all-amorphous SiO2-on-InGaZnO4 stack, Zn atom (bonded to 4 O at 1.92 to 2.21 Å; 2.6 Å from the defect's centre; 6.2 Å into the amorphous InGaZnO4 from the interface) at an O vacancy with added F (charge +1; 6.4 Å into the amorphous InGaZnO4 from the interface) in a stack | r2SCAN ΔSCF on HSE06 geometries (remark: atoms' shifts narrowly missed their lab check; one small model of the interface) | core-level Zn 2p binding-energy shift (relative to the same atom without the defect) 0.65 eV
amorphous In-Zn oxide (In:Zn = 1:2), nearest metal to an H on metal at an O vacancy holding two H (charge 0) | r2SCAN ΔSCF (remark: not checked against measurements; a learned potential made the glass; some sites include a lasting rearrangement of the glass) | core-level Zn 2p binding-energy shift (relative to its element's mean in the defect-free film, mean over 13 sites where that is Zn) 0.16 eV | core-level Zn 2p binding-energy shift (relative to its element's mean in the defect-free film, lowest of 13 sites where that is Zn) -0.22 eV | core-level Zn 2p binding-energy shift (relative to its element's mean in the defect-free film, highest of 13 sites where that is Zn) 0.72 eV | scatter (1σ) of the core-level Zn 2p binding-energy shift (over 13 sites where that is Zn) 0.23 eV | core-level Zn 2p binding-energy shift (relative to its element's mean in the defect-free film, mean over the 9 sites where it's bonded to 3 O and 1 H) 0.23 eV | core-level Zn 2p binding-energy shift (relative to its element's mean in the defect-free film, mean over the 3 sites where it's bonded to 4 O and 1 H) 0.10 eV
zincblende ZnS, Ag-for-Zn substitution (AgZn), charge -1, atom: Zn with 4 S at 2.28 to 2.35 Å, 3.8 Å from the defect | PBEsol ΔSCF on r2SCAN geometries (remark: such values missed their lab check, which had only other elements) | core-level Zn 2p binding-energy shift (relative to the perfect crystal) -0.45 eV
amorphous phase of In-Ga-Zn-O with 2:3:1 cation stoichiometry, Zn atom (neighbours O at 1.88, 1.94, 1.97 and 2.07 Å; nearest metal Zn at 2.65 Å; 2.69 Å from the defect) at interstitial H (charge +1; as a hydroxyl; nearest metals Zn at 2.5 Å, In at 2.7 Å, Zn at 2.7 Å, In at 2.8 Å and Ga at 3.1 Å) | LAK ΔSCF on r2SCAN geometries (remark: not checked against measurements; a learned potential made the glass; includes a lasting rearrangement of the glass; without the cell's charged background, about 0.2 eV higher per unit of positive charge) | core-level Zn 2p binding-energy shift (relative to its element's mean in the defect-free film) -0.26 eV
amorphous phase of In-Ga-Zn-O with 4:1:1 cation stoichiometry, Zn atom (neighbours O at 1.86, 1.91, 2.01 and 2.17 Å; nearest metal In at 3.10 Å; 3.87 Å from the defect) at interstitial H (charge +1; as a hydroxyl; nearest metals Ga at 2.7 Å, Ga at 2.7 Å, In at 2.8 Å, In at 2.8 Å and In at 3.0 Å) | r2SCAN ΔSCF (remark: not checked against measurements; a learned potential made the glass; without the cell's charged background, about 0.2 eV higher per unit of positive charge) | core-level Zn 2p binding-energy shift (relative to its element's mean in the defect-free film) -0.47 eV
amorphous phase of In-Ga-Zn-O with 1:1:2 cation stoichiometry, Zn atom (neighbours O at 1.92, 2.12 and 2.13 Å; H at 1.72 Å; nearest metal Zn at 2.97 Å; 1.72 Å from the defect) at an O vacancy with one H 4.3 Å away (charge -1; as H on metal; the missing O was bonded to 2 In and 2 Zn; the metals nearest to the vacant site are In at 1.7 Å, Zn at 1.9 Å, Zn at 2.0 Å, Zn at 2.6 Å and Zn at 3.3 Å) | r2SCAN ΔSCF (remark: not checked against measurements; a learned potential made the glass; it may ionize in a larger cell; metals trap two of the electrons, and in HSE06 such forms are almost never as stable as charge +1; includes a lasting rearrangement of the glass; without the cell's charged background, about 0.2 eV higher per unit of positive charge) | core-level Zn 2p binding-energy shift (relative to its element's mean in the defect-free film) -0.14 eV
amorphous phase of In-Ga-Zn-O with 1:3:6 cation stoichiometry, Zn atom (neighbours O at 1.90, 1.91, 1.98 and 2.06 Å; nearest metal Ga at 2.87 Å; 2.47 Å from the defect) at an O vacancy (charge +2; the missing O was bonded to 1 In and 3 Zn; nearest metals Zn at 2.0 Å, Zn at 2.0 Å, In at 2.4 Å, Zn at 2.5 Å and Zn at 2.9 Å) | LAK ΔSCF on r2SCAN geometries (remark: not checked against measurements; a learned potential made the glass; without the cell's charged background, about 0.2 eV higher per unit of positive charge) | core-level Zn 2p binding-energy shift (relative to its element's mean in the defect-free film) 0.29 eV
amorphous In-Zn oxide (In:Zn = 5:1), metal atom (of those within 4 Å) whose 1s level changes most at an O vacancy (charge +2) | HSE06 ΔSCF on r2SCAN geometries (remark: not checked against measurements; a learned potential made the glass; without the cell's charged background, about 0.2 eV higher per unit of positive charge; some sites include a lasting rearrangement of the glass) | core-level Zn 2p binding-energy shift (relative to its element's mean in the defect-free film, mean over 6 sites where that is Zn) 0.68 eV | core-level Zn 2p binding-energy shift (relative to its element's mean in the defect-free film, lowest of 6 sites where that is Zn) 0.45 eV | core-level Zn 2p binding-energy shift (relative to its element's mean in the defect-free film, highest of 6 sites where that is Zn) 0.93 eV
all-amorphous HfO2-on-InGaZn4O7 stack, Zn atom (bonded to 4 O at 1.86 to 2.18 Å; 2.7 Å from the defect's centre; 2.6 Å into the amorphous InGaZn4O7 from the interface) at an O vacancy (charge +2; 2.7 Å into the amorphous InGaZn4O7 from the interface) in a stack | HSE06 ΔSCF (remark: atoms' shifts narrowly missed their lab check; one small model of the interface; includes a wider rearrangement of the stack) | core-level Zn 2p binding-energy shift (relative to the same atom without the defect) 0.63 eV
amorphous phase of In-Ga-Zn-O with 2:1:3 cation stoichiometry, Zn atom (with a share of the trapped electrons; neighbours O at 1.97, 2.00 and 2.01 Å; nearest metal In at 2.65 Å; 2.88 Å from the defect) at an O vacancy holding one H (charge -1; as H on metal; the missing O was bonded to 1 Ga and 3 Zn; nearest metals Ga at 1.8 Å, Zn at 1.9 Å, Zn at 2.5 Å, Zn at 2.9 Å and Zn at 3.3 Å) | LAK ΔSCF on r2SCAN geometries (remark: not checked against measurements; a learned potential made the glass; it may ionize in a larger cell; metals trap two of the electrons, and in HSE06 such forms are almost never as stable as charge +1; without the cell's charged background, about 0.2 eV higher per unit of positive charge) | core-level Zn 2p binding-energy shift (relative to its element's mean in the defect-free film) -0.52 eV
amorphous Ga-Zn-O with Ga:Zn = 1:2, Zn atom (with a share of the trapped electrons; neighbours O at 1.99, 2.03 and 2.10 Å; nearest metal Zn at 2.64 Å; 2.45 Å from the defect) at interstitial H (charge -1; as a hydroxyl; nearest metals Zn at 2.4 Å, Zn at 2.6 Å, Zn at 2.6 Å, Zn at 2.6 Å and Zn at 2.7 Å) | HSE06 ΔSCF on r2SCAN geometries (remark: not checked against measurements; a learned potential made the glass; metals trap two of the electrons, and in HSE06 such forms are almost never as stable as charge +1; includes a lasting rearrangement of the glass; without the cell's charged background, about 0.2 eV higher per unit of positive charge) | core-level Zn 2p binding-energy shift (relative to its element's mean in the defect-free film) -0.02 eV
amorphous Al2O3 on amorphous InGaZnO4, Zn atom (bonded to 1 H at 1.79 Å and 3 O at 1.90 to 2.04 Å; bonded to the added H; 1.7 Å into the amorphous InGaZnO4 from the interface) at an O vacancy with added 2 H (charge +2; 1.7 Å into the amorphous InGaZnO4 from the interface) in a stack | r2SCAN ΔSCF on HSE06 geometries (remark: atoms' shifts narrowly missed their lab check; one small model of the interface) | core-level Zn 2p binding-energy shift (relative to the same atom without the defect) 0.89 eV
amorphous In-Zn-O with In:Zn = 1:1, Zn atom (neighbours O at 1.93, 1.97 and 2.00 Å; H at 1.68 Å; nearest metal Zn at 2.77 Å; 1.68 Å from the defect) at an O vacancy holding one H (charge +1; as H on metal; the missing O was bonded to 1 In and 2 Zn; nearest metals Zn at 1.7 Å, Zn at 1.9 Å, In at 2.2 Å, Zn at 3.3 Å and Zn at 3.5 Å) | HSE06 ΔSCF on r2SCAN geometries (remark: not checked against measurements; a learned potential made the glass; without the cell's charged background, about 0.2 eV higher per unit of positive charge) | core-level Zn 2p binding-energy shift (relative to its element's mean in the defect-free film) 1.05 eV
amorphous phase of In-Ga-Zn-O with 3:2:1 cation stoichiometry, Zn atom (neighbours O at 2.00, 2.05, 2.06 and 2.07 Å; H at 1.71 Å; nearest metal In at 3.08 Å; 1.71 Å from the defect) at an O vacancy with one H 2.9 Å away (charge -1; as H on metal; the missing O was bonded to 1 In, 1 Ga and 2 Zn; the metals nearest to the vacant site are Ga at 1.7 Å, In at 1.9 Å, Zn at 2.2 Å, Zn at 2.3 Å and In at 3.6 Å) | LAK ΔSCF on r2SCAN geometries (remark: not checked against measurements; a learned potential made the glass; it may ionize in a larger cell; metals trap two of the electrons, and in HSE06 such forms are almost never as stable as charge +1; without the cell's charged background, about 0.2 eV higher per unit of positive charge) | core-level Zn 2p binding-energy shift (relative to its element's mean in the defect-free film) -0.43 eV
amorphous In-Zn oxide (In:Zn = 1:3), Zn atom (neighbours O at 1.95, 1.99, 2.04 and 2.07 Å; nearest metal Zn at 2.81 Å; 2.44 Å from the defect) at interstitial H (charge +1; as a hydroxyl; nearest metals Zn at 2.4 Å, Zn at 2.4 Å, Zn at 2.5 Å, Zn at 2.5 Å and In at 3.0 Å) | r2SCAN ΔSCF (remark: not checked against measurements; a learned potential made the glass; includes a lasting rearrangement of the glass; without the cell's charged background, about 0.2 eV higher per unit of positive charge) | core-level Zn 2p binding-energy shift (relative to its element's mean in the defect-free film) 0.11 eV
amorphous In-Ga-Zn oxide (In:Ga:Zn = 2:1:1), nearest metal to an H on metal at an O vacancy holding one H (charge -1; with two electrons trapped on metals) | HSE06 ΔSCF on r2SCAN geometries (remark: not checked against measurements; a learned potential made the glass; without the cell's charged background, about 0.2 eV higher per unit of positive charge; most sites may ionize in a larger cell; some sites include a lasting rearrangement of the glass; most sites are probably less stable than at charge +1) | core-level Zn 2p binding-energy shift (relative to its element's mean in the defect-free film, lowest of 13 sites where that is Zn) -0.53 eV | core-level Zn 2p binding-energy shift (relative to its element's mean in the defect-free film, highest of 13 sites where that is Zn) 0.39 eV | core-level Zn 2p binding-energy shift (relative to its element's mean in the defect-free film, mean over the 9 sites where it's bonded to 3 O and 1 H) 0.10 eV | core-level Zn 2p binding-energy shift (relative to its element's mean in the defect-free film, mean over the 4 sites where it's bonded to 4 O and 1 H) -0.26 eV
amorphous Ga-Zn-O with Ga:Zn = 1:5, Zn atom (with a share of the trapped electrons; neighbours O at 1.94, 2.02 and 2.06 Å; nearest metal Zn at 2.38 Å; 2.4 Å from the defect) at interstitial H (charge -1; as a hydroxyl; nearest metals Zn at 2.3 Å, Zn at 2.3 Å, Zn at 2.4 Å, Zn at 2.4 Å and Zn at 2.5 Å) | HSE06 ΔSCF on r2SCAN geometries (remark: not checked against measurements; a learned potential made the glass; it may ionize in a larger cell; metals trap two of the electrons, and in HSE06 such forms are almost never as stable as charge +1; includes a lasting rearrangement of the glass; without the cell's charged background, about 0.2 eV higher per unit of positive charge) | core-level Zn 2p binding-energy shift (relative to its element's mean in the defect-free film) -0.68 eV